DFT results

| formula | symmetry | system | functional | structural energy difference ΔE relative to the bcc phase [meV atom⁻¹] |
|---|---|---|---|---|
| bcc sodium | - | I4̄3d before relaxation | EAM (force field) | 0.00 |
| lithium | Fm3̄m | - | MEAM (force field) | -0.29 |